First-principles data

Within r2SCAN meta-GGA, Mg2NiSi2 (C2/m) is found to have an interband ε$_2$ at 3 eV of 21 and an interband ε$_2$ at 5 eV of 8.2.
Within r2SCAN meta-GGA, GaO$_2$Pd (#166) is found to have an interband ε$_2$ at 0.5 eV of 0.07, an interband ε$_2$ at 0.75 eV of 3.0, an interband ε$_2$ at 1 eV of 4.6, an interband ε$_2$ at 1.25 eV of 4.0, an interband ε$_2$ at 1.5 eV of 3.6 and an interband ε$_2$ at 2 eV of 3.6.
Within r2SCAN meta-GGA, CaZr4Ru5 (P4/mmm) is found to have an interband ε$_2$ at 3 eV of 20 and an interband ε$_2$ at 5 eV of 12.
Within r2SCAN meta-GGA, GaRh$_4$Sn$_3$Sr$_2$ (#115) is found to have an interband ε$_2$ at 3 eV of 7.3 and an interband ε$_2$ at 5 eV of 4.5.
Within r²SCAN+rVV10, ordered W$_{0.5}$Mo$_{0.5}$Te$_{0.5}$Se$_{0.5}$S (#156) is found to have an interband ε$_2$ at 3 eV of 14 and an interband ε$_2$ at 5 eV of 13.
Ni2SbTe (P-3m1) was studied in r²SCAN+rVV10, where its interband ε$_2$ at 0.5 eV equals 50, its interband ε$_2$ at 0.75 eV equals 42, its interband ε$_2$ at 1 eV equals 41, its interband ε$_2$ at 1.25 eV equals 41, its interband ε$_2$ at 1.5 eV equals 28 and its interband ε$_2$ at 2 eV equals 13.
PPtSc (#187) was studied in r2SCAN meta-GGA, where its interband ε$_2$ at 0.5 eV equals 18, its interband ε$_2$ at 0.75 eV equals 14, its interband ε$_2$ at 1 eV equals 6.7, its interband ε$_2$ at 1.25 eV equals 12, its interband ε$_2$ at 1.5 eV equals 16 and its interband ε$_2$ at 2 eV equals 11.
Within r2SCAN meta-GGA, Al$_3$Rh$_2$Ru (#123) is found to have an interband ε$_2$ at 3 eV of 11 and an interband ε$_2$ at 5 eV of 5.4.
Within r2SCAN meta-GGA, Ge$_2$MgPd$_2$Sr (#164) is found to have an interband ε$_2$ at 3 eV of 5.1 and an interband ε$_2$ at 5 eV of 7.5.
Within r2SCAN meta-GGA, Au$_4$Pd$_3$Ta (#12) is found to have an interband ε$_2$ at 0.5 eV of 75, an interband ε$_2$ at 0.75 eV of 49, an interband ε$_2$ at 1 eV of 34, an interband ε$_2$ at 1.25 eV of 31, an interband ε$_2$ at 1.5 eV of 31 and an interband ε$_2$ at 2 eV of 27.
Within r2SCAN meta-GGA, CuGePdRh (#216) is found to have an interband ε$_2$ at 3 eV of 9.0 and an interband ε$_2$ at 5 eV of 5.0.
CuAuZn6 (P-1) was studied in r2SCAN meta-GGA, where its interband ε$_2$ at 0.5 eV equals 51, its interband ε$_2$ at 0.75 eV equals 36, its interband ε$_2$ at 1 eV equals 35, its interband ε$_2$ at 1.25 eV equals 35, its interband ε$_2$ at 1.5 eV equals 31 and its interband ε$_2$ at 2 eV equals 24.